Calculated properties

r²SCAN with spin–orbit coupling gives lead tetraborate (PbB<sub>4</sub>O<sub>7</sub>) (space group Pmn2<sub>1</sub>, orthorhombic) a valence spin splitting of 0.00 meV and a conduction spin splitting of 0.00 meV.
r²SCAN with spin–orbit coupling predicts that Na<sub>3</sub>BiSiO<sub>4</sub>(CO<sub>3</sub>) (space group P2<sub>1</sub>/m, monoclinic) has a valence spin splitting of 0.00 meV, a valence spin splitting coefficient α of 0.00 eV Å, a conduction spin splitting of 0.00 meV and a conduction spin splitting coefficient α of 0.00 eV Å.
r²SCAN with spin–orbit coupling gives OsCd<sub>2</sub>H<sub>6</sub> (space group Fm-3m, cubic) a valence spin splitting of 0.00 meV, a valence spin splitting coefficient α of 0.00 eV Å, a conduction spin splitting of 0.00 meV and a conduction spin splitting coefficient α of 0.00 eV Å.
r²SCAN with spin–orbit coupling predicts that Cs<sub>2</sub>TlP (space group Imm2, orthorhombic) has a valence spin splitting of 19 meV, a valence spin splitting coefficient α of 0.35 eV Å, a conduction spin splitting of 25 meV and a conduction spin splitting coefficient α of 0.35 eV Å.